Calculated properties

With TASK, we obtain for O vacancy near the amorphous SiO2/amorphous InGaZnO4 interface (model 2) (d_int = 0.5 Å (in a-SiO2, from interface #2)) (remark: one site in one model; one charge is only metastable; includes a wider rearrangement of the stack; the same calculation in HSE06 missed its lab check) a defect level (+2/+1) above E_V of a-InGaZnO4 of 2.55 eV.